Simulation summary

With PBE+D3(BJ), we obtain for Al$_2$GaAs$_3$ (100) in Imm2 (10.2 Å thick) (remark: doubtful: it includes the strain energy of another functional's geometry) a surface energy of 0.90 J/m2.
With DFT-PBE, we obtain for In$_3$As$_2$Sb (11$\bar{2}$0) in P3m1 (6.6 Å thick) (remark: doubtful: it includes the strain energy of another functional's geometry) a surface energy of 0.44 J/m2.
Calculations on B2 FeCo (110) (9.9 Å thick) with vdW-DF yield a surface energy of 2.35 J/m2.
With DFT (LDA), we obtain for ordered AlP$_{0.5}$As$_{0.5}$ (11$\bar{2}$0) in P3m1 (7.8 Å thick) a surface energy of 0.88 J/m2.
With PET-OMat-S (machine-learned potential), we obtain for PtK$_2$Si$_2$ (11$\bar{2}$0) in P$\bar{3}$m1 (5.7 Å thick) (remark: doubtful: the cells may differ in a second way, such as a distortion that only some of them made, so their differences needn't come from the stated change) a surface energy of 0.17 J/m2.
With DFT-PBEsol, we obtain for NaSbTe$_2$ (11$\bar{2}$0) in P3m1 (13.0 Å thick) (remark: doubtful: the cells may differ in a second way, such as a distortion that only some of them made, so their differences needn't come from the stated change) a surface energy of 0.09 J/m2.
Calculations on a (0001)-oriented surface of akimotoite (MgSiO$_3$) (13.7 Å thick) with DFT-PBEsol (remark: doubtful: it includes the strain energy of another functional's geometry) yield a surface energy of 1.08 J/m2.
With DFT-PBEsol, we obtain for PbSiGe$_2$ (11$\bar{2}$0) in P3m1 (4.2 Å thick) a surface energy of 0.65 J/m2.